Calculated properties

Q: What does binary-encounter-Bethe (BEB) theory on G0W0 levels//ωB97X-D3(BJ) give for gaseous TaH2Cl2 (name: dichlorodihydridotantalum) (remark: not checked against measurements)?
A: The maximum total electron-impact ionization cross section is 12.6 Å² and the electron energy at the ionization cross section maximum is 66 eV.

Q: What does binary-encounter-Bethe (BEB) theory on Hartree-Fock orbitals with an ωB97M-V threshold give for gaseous GaHMe2 (name: hydridodimethylgallium) (remark: this method missed its lab check)?
A: The maximum total electron-impact ionization cross section is 9.51 Å².

Q: What does binary-encounter-Bethe (BEB) theory on G0W0 levels//ωB97X-D3(BJ) give for gaseous MnMe(CO)2 (name: dicarbonyl(methyl)manganese) (remark: not checked against measurements)?
A: The maximum total electron-impact ionization cross section is 13.8 Å² and the electron energy at the ionization cross section maximum is 85 eV.

Q: What does binary-encounter-Bethe (BEB) theory on G0W0 levels//ωB97X-D3(BJ) give for gaseous InH2Br (name: bromodihydridoindium) (remark: this method missed its lab check)?
A: The maximum total electron-impact ionization cross section is 9.57 Å².

Q: What does binary-encounter-Bethe (BEB) theory on G0W0 levels//ωB97X-D3(BJ) give for gaseous TiF4(thf) (name: tetrafluoro(tetrahydrofuran)titanium) (remark: not checked against measurements)?
A: The maximum total electron-impact ionization cross section is 19.5 Å² and the electron energy at the ionization cross section maximum is 96 eV.

Task: estimate the binary-encounter-Bethe (BEB) theory on G0W0 levels//ωB97X-D3(BJ) result for gaseous CuCp(CO) (name: carbonyl(cyclopentadienyl)copper) (remark: not checked against measurements).
Answer: maximum total electron-impact ionization cross section 18.2 Å² and electron energy at the ionization cross section maximum 86 eV

Q: What does binary-encounter-Bethe (BEB) theory on G0W0 levels//ωB97X-D3(BJ) give for gaseous GeOI (name: iodooxogermanium) (remark: this method missed its lab check)?
A: The maximum total electron-impact ionization cross section is 10.1 Å².

Q: What does binary-encounter-Bethe (BEB) theory on G0W0 levels//ωB97X-D3(BJ) give for gaseous CHBr2 (name: dibromomethyl radical) (remark: this method missed its lab check)?
A: The maximum total electron-impact ionization cross section is 10.9 Å².